Calculated properties

compound	space group	system	theory	remark	result
tetragonal Nb5MoRu4	P4/mmm	-	r²SCAN	-	mean density of states in a window of roughly ±0.2 eV centred on EF 1.060 states/eV per atom
AuCu	Pm-3m	+1.2% biaxial strain in the (001) plane	r²SCAN	-	mean density of states in a window of roughly ±0.2 eV centred on EF 0.291 states/eV per atom; mean magnitude of the group velocity on the Fermi surface 11.16 10⁵ m/s; average in-plane stress (tensile positive) -0.333 GPa
tetragonal Cr2FeGaN	P4/mmm	-	GGA-PBEsol	-	mean density of states in a window of roughly ±0.2 eV centred on EF 0.814 states/eV per atom; DOS spin polarization near EF -2.38 %; arithmetic mean of the Voigt and Reuss shear moduli 131.1 GPa; VRH Young's modulus 334.1 GPa; c11 509.6 GPa; c12 113.5 GPa
tetragonal Ta4Ru3Co	I4/mmm	-	GGA-PBEsol	-	mean density of states in a window of roughly ±0.2 eV centred on EF 0.971 states/eV per atom; DOS spin polarization near EF -3.53 %; largest single-site spin moment (m_max) 0.946 μ_B
monoclinic Ti2SiGe	C2/m	+1% (100) biaxial strain	GGA-PBEsol	-	mean density of states in a window of roughly ±0.2 eV centred on EF 0.537 states/eV per atom; E(ε) − E(0) 1.259 meV atom⁻¹; average in-plane stress (tensile positive) 1.402 GPa
La3Mg4Lu	P4/mmm	+0.75% biaxial strain in the (001) plane	r2SCAN+D4	-	mean density of states in a window of roughly ±0.2 eV centred on EF 1.051 states/eV per atom; E(ε) − E(0) 0.549 meV atom⁻¹; average in-plane stress (tensile positive) 0.321 GPa
ZrPt7	Fm-3m	+3% uniaxial strain along [111], other dimensions held	GGA-PBEsol	-	mean density of states in a window of roughly ±0.2 eV centred on EF 1.015 states/eV per atom; E(ε) − E(0) 15.59 meV atom⁻¹; uniaxial stress (tension positive) 10.42 GPa
orthorhombic Mn7Ni	Pmmm	+1.5% (001) biaxial strain	GGA-PBEsol	doubtful	mean density of states in a window of roughly ±0.2 eV centred on EF 1.262 states/eV per atom; DOS spin polarization near EF 14.07 %; largest single-site spin moment (m_max) 1.754 μ_B; E(ε) − E(0) 3.808 meV atom⁻¹; average in-plane stress (tensile positive) 3.405 GPa
monoclinic Sc4AsSe4	C2/m	lattice fixed to that of Sc4AsTe4	HSEsol	-	mean density of states in a window of roughly ±0.2 eV centred on EF 0.292 states/eV per atom
orthorhombic Hf3TiNi6	Amm2	-	GGA-PBEsol	-	mean density of states in a window of roughly ±0.2 eV centred on EF 0.611 states/eV per atom
VTaNbN3	P3m1	at 6 GPa	GGA-PBEsol	-	mean density of states in a window of roughly ±0.2 eV centred on EF 0.579 states/eV per atom
tetragonal SrLaRu2Ge2	P4mm	[100], [001] shear strain component = +2.25%	HSE	-	mean density of states in a window of roughly ±0.2 eV centred on EF 0.582 states/eV per atom; E(ε) − E(0) 0.986 meV atom⁻¹; tangential stress 0.612 GPa
TaNb2Cr2N5	Imm2	-	GGA-PBEsol	-	mean density of states in a window of roughly ±0.2 eV centred on EF 0.491 states/eV per atom; DOS spin polarization near EF 13.56 %; largest single-site spin moment (m_max) 2.191 μ_B
cubic LaHg2Cd	Fm-3m	-	GGA-PBEsol	doubtful	mean density of states in a window of roughly ±0.2 eV centred on EF 0.391 states/eV per atom; mean magnitude of the group velocity on the Fermi surface 9.197 10⁵ m/s
monoclinic Fe2Pt	C2/m	at a pressure of 9 GPa	GGA-PBEsol	-	mean density of states in a window of roughly ±0.2 eV centred on EF 0.892 states/eV per atom; DOS spin polarization near EF -23.41 %; largest single-site spin moment (m_max) 2.747 μ_B
orthorhombic HfZr2CoNi2Al3	Amm2	-2% (001) biaxial strain	optB88-vdW	-	mean density of states in a window of roughly ±0.2 eV centred on EF 0.660 states/eV per atom
tetragonal PtTi4Al5	P4/m	+2.4% strain along [001], no Poisson relaxation	r²SCAN	-	mean density of states in a window of roughly ±0.2 eV centred on EF 0.549 states/eV per atom; E(ε) − E(0) 4.235 meV atom⁻¹; uniaxial stress (tension positive) 3.859 GPa
rhombohedral VZrCN	R3m	+1% strain along [0001], no Poisson relaxation	GGA-PBEsol	-	mean density of states in a window of roughly ±0.2 eV centred on EF 0.435 states/eV per atom; mean magnitude of the group velocity on the Fermi surface 4.083 10⁵ m/s; E(ε) − E(0) 1.607 meV atom⁻¹; uniaxial stress (tension positive) 4.904 GPa
tetragonal MgSnBi2	P4/mmm	-	MS-B86bl	-	mean density of states in a window of roughly ±0.2 eV centred on EF 0.511 states/eV per atom; mean magnitude of the group velocity on the Fermi surface 9.449 10⁵ m/s
tetragonal TiNi6Ga	P4/mmm	-	r2SCAN+SOC	-	mean density of states in a window of roughly ±0.2 eV centred on EF 0.766 states/eV per atom
CdSn4Te5	I4/mmm	-	DFT-LDA	-	mean density of states in a window of roughly ±0.2 eV centred on EF 0.123 states/eV per atom
orthorhombic Zr3Se	Cmcm	[010] axis strained uniaxially by +4.5%	GGA-PBEsol	-	mean density of states in a window of roughly ±0.2 eV centred on EF 0.758 states/eV per atom; E(ε) − E(0) 16.60 meV atom⁻¹; uniaxial stress (tension positive) 5.301 GPa
Ti2MnIr2NiAl2	P-4m2	-	GGA-PBEsol	-	mean density of states in a window of roughly ±0.2 eV centred on EF 0.430 states/eV per atom; arithmetic mean of the Voigt and Reuss shear moduli 98.60 GPa; VRH Young's modulus 257.5 GPa; c11 370.5 GPa; c12 115.2 GPa; c13 179.1 GPa
tetragonal Ba2AuAg3Ge4	P-4m2	-	GGA-PBEsol	-	mean density of states in a window of roughly ±0.2 eV centred on EF 0.484 states/eV per atom